First-principles data

monoclinic K<sub>3</sub>YCr<sub>2</sub>O<sub>6</sub> [C2/m] by r2SCAN+U → volume per atom 13.3 Å³ per atom